First-principles data

- NaMn(CN)₃ (space group R3̄): DFT (r2SCAN) modulus of rigidity 14.9 GPa, modulus of elasticity 39.0 GPa, Poisson's ratio ν 0.31, mass density 2.23 g/cm³, bulk modulus −V(∂P/∂V) 34.3 GPa, AU 1.1